OFR2 gives lanthanum incorporated on the barium sublattice (La_Ba) (6-fold site) in Ba4HfO6 (space group #167) (1 in 16) a maximum spin magnetic moment on a single atom of 0.048 Bohr magnetons.
r²SCAN predicts that CaNi4O8 (space group #166) has a maximum spin magnetic moment on a single atom of 1.686 Bohr magnetons.
r2SCAN+D4 gives the (110) surface of LaCu2F6 (space group #12) (3.7 Å film) a maximum spin magnetic moment on a single atom of 0.428 Bohr magnetons.
r²SCAN gives tantalum incorporated on the tellurium sublattice (Ta_Te) in Fr4TeO5 (space group #79) (1 in 4) (remark: doubtful: the cell's symmetry or starting geometry may have kept it from a lower structure) a maximum spin magnetic moment on a single atom of 0.257 Bohr magnetons.
r2SCAN+rVV10 predicts that Mg2Cr3GaS8 (space group #166) (remark: not the ground state) has a maximum spin magnetic moment on a single atom of 2.907 Bohr magnetons.
r2SCAN+rVV10 gives Cs2SrMnBr6 (space group #164) a maximum spin magnetic moment on a single atom of 4.607 Bohr magnetons.
PBEsol predicts that the (010) surface of double perovskite Ca2NiWO6 (8.3 Å film) has a maximum spin magnetic moment on a single atom of 1.524 Bohr magnetons.
BEEF-vdW gives AgMnZrS4 (space group #74) (remark: not the ground state) a maximum spin magnetic moment on a single atom of 3.766 Bohr magnetons.
HSE06 predicts that a neutral lanthanum vacancy (V_La) in La2ScFeO6 (space group #2) (30-atom cell) (remark: not the ground state) has a maximum spin magnetic moment on a single atom of 4.146 Bohr magnetons.
PBEsol predicts that the (10-10) surface of Ti3IrCo2 (space group #164) (7.3 Å film) (remark: doubtful) has a maximum spin magnetic moment on a single atom of 0.119 Bohr magnetons.
r2SCAN+rVV10 predicts that a sheet of AgCrP2S6 (space group P2/c) (1 layer) (remark: not the ground state) has a maximum spin magnetic moment on a single atom of 2.887 Bohr magnetons.
r²SCAN predicts that the (100) surface of Ba2CrO3F (space group #129) (7.9 Å film) has a maximum spin magnetic moment on a single atom of 2.462 Bohr magnetons.
r²SCAN gives a (100) film of Sr2NiO3Cl (about 8 Å thick, with V for the outermost Ni) a maximum spin magnetic moment on a single atom of 1.582 Bohr magnetons.
HSE06 predicts that the (11-20) surface of LaIrCoO6 (space group #149) (10.1 Å film) (remark: doubtful) has a maximum spin magnetic moment on a single atom of 2.183 Bohr magnetons.
HSE06 predicts that CrPO5 (space group #85) has a maximum spin magnetic moment on a single atom of 1.183 Bohr magnetons.
r²SCAN predicts that the (11-20) surface of Na2TaVSe4 (space group P-6m2) (8.6 Å film) has a maximum spin magnetic moment on a single atom of 2.134 Bohr magnetons.